First-principles data

Compound	Method	Remark	ΔE for moving the solute from its most stable bulk Al site to the segregation site (negative = downhill) [eV]
grain boundary diffusion of Zn along the Σ7 (321)[-111] symmetric tilt boundary in fcc Al	DFT-PBEsol	the same calculation in r2SCAN missed its lab check	-0.23